Calculated properties

Task: estimate the HISS result for CaAg₄P₂ in No. 65.
Answer: computed band gap 0.00 eV

Q: What does TPSS give for Zr₃In in No. 194?
A: The energy of formation is -0.25 eV per atom.